DFT results

Task: estimate the DFT-LDA result for K2Pb2Se5 [C2/c, No. 15] (in the unit cell of K2Sn2Se5).
Answer: ⟨d_NN⟩ 2.780 Å and mean distance d_avg of the 5 nearest atoms from the Pb site 2.743 Å

Q: What does GGA-PBEsol give for Li2VNbO6 [R3, No. 146] (in the unit cell of Li2TaNbO6)?
A: The ⟨d_NN⟩ is 1.856 Å and the mean distance d_avg of the 6 nearest atoms from the V site is 1.933 Å.

Q: What does GGA-PBEsol give for a 2D sheet of WMoTe4 (biaxially strained in plane by +1.2%)?
A: The ⟨d_NN⟩ is 2.731 Å, the separation of the outermost nuclei along the surface normal is 4.114 Å, the shortest W–neighbor distance in the first coordination shell is 2.691 Å and the distance from W to its farthest first-shell neighbor is 2.865 Å.

Task: estimate the GGA-PBEsol result for Cu2ZnSnSe4 [I-42m] (-3% uniaxial strain along [001], other dimensions held).
Answer: ⟨d_NN⟩ 2.397 Å, shortest Se–neighbor distance in the first coordination shell 2.363 Å and distance from Se to its farthest first-shell neighbor 2.570 Å

Q: What does GGA-PBEsol give for CoMnP [P-62m, No. 189] (uniaxial [1-100] strain of +1.5%, laterally clamped)?
A: The ⟨d_NN⟩ is 2.254 Å, the shortest Co–neighbor distance in the first coordination shell is 2.189 Å and the distance from Co to its farthest first-shell neighbor is 2.257 Å.

Q: What does rev-vdW-DF2 give for Al2PCl [P-6m2] (on the lattice of Ga2PCl)?
A: The ⟨d_NN⟩ is 2.469 Å and the mean distance d_avg of the 3 nearest atoms from the Al site is 2.469 Å.

Task: estimate the GGA-PBEsol result for ScAs [Fm-3m] (on the lattice of YAs).
Answer: ⟨d_NN⟩ 2.875 Å and mean distance d_avg of the 6 nearest atoms from the Sc site 2.875 Å

Q: What does GGA-PBE give for Ti2GeO6 [C222, No. 21] (in the unit cell of Ti2SnO6)?
A: The ⟨d_NN⟩ is 1.831 Å and the mean distance d_avg of the 4 nearest atoms from the Ge site is 1.808 Å.